Simulation summary

rhombohedral Rh$_9$WV$_2$ in R$\bar{3}$m | r²SCAN | calculated band gap E$_g$ 0.00 eV
BiCuF6 in R-3 | HSE | calculated band gap E$_g$ 3.78 eV